Neutral Sb_{Se} (next to 3 Cu) in monoclinic Cu1 Sb1 Se3 Sn1 (P21/m, no. 11) (24-atom supercell, referenced to the pure elements) was studied in SCAN+rVV10 (remark: doubtful: it includes the strain energy of another functional's geometry), where its formation energy equals 1.12 eV.

Within HSE06, Sb substituting for Sn (site 1 of 2) in Sn2Ge9Si (P3m1) (1 in 8) is found to have a calculated gap between filled and empty levels of 0.000 eV.

Within r2SCAN, Sb_{Se} in a sheet of Nb1 S3 Se1 W1 (substitution level 1/6) is found to have a lattice constant a of 3.301 Å, a lattice constant b of 5.714 Å, a height between the outermost atoms of 3.697 Å, a mean distance from the doped site to its 3 nearest neighbours of 2.848 Å and a change in area per atom of -0.739 %.

Within MACE-MPA-0 (machine-learned potential), a (110)-oriented tetragonal Cr1 Cs4 Te4 surface (I-42m, no. 121) (21.2 Å thick film) is found to have a surface energy of 0.21 J/m2.

RhPdZnGa (F-43m) was studied in PBEsol, where its density of states within about 0.2 eV of the Fermi level equals 0.469 states/eV per atom and its mean Fermi velocity equals 5.094 10⁵ m/s.

a (11-20)-oriented rhombohedral Co3 Ni1 Pd1 surface (R3m, no. 160) (7.6 Å thick film) was studied in HSE06, where its calculated band gap equals 0.00 eV.

Within PBEsol, Mg3Ir2RhGa3 (P-62m) is found to have a formation energy of -0.47 eV/atom.

Within HSE06, Bi_{Te} (next to 1 Au and 2 Sb) in monoclinic Au1 Ba1 Sb1 Te3 (P21/m, no. 11) (substitution level 1/12) is found to have a substitution energy of 1.26 eV.

The (010) surface of PtNiGe2 (P21/m) (3.6 Å film) was studied in r2SCAN, where its calculated band gap equals 0.00 eV.

Within HSE06, a (010)-oriented monoclinic Cd3 Hg1 S3 Se1 surface (Cm, no. 8) (8.4 Å thick film) is found to have a mean distance to the nearest neighbour of 2.502 Å, a distance between the film's outermost nuclei of 7.008 Å and a shortest distance between two atoms of 2.446 Å.

A neutral Ir vacancy in SrTaIr (P4/nmm) (24-atom cell, from the pure elements) was studied in LDA (remark: doubtful: it includes the strain energy of another functional's geometry), where its formation energy equals 4.27 eV.

triclinic Al2 Br5 I1 Sn1 (P1, no. 1) was studied in HSE06+D3, where its density equals 3.527 g/cm³, its mean distance to the nearest neighbour equals 2.447 Å, its lattice constant a equals 6.904 Å, its lattice constant b equals 6.953 Å, its lattice constant c equals 8.599 Å and its mean distance from I to its nearest neighbour equals 2.639 Å.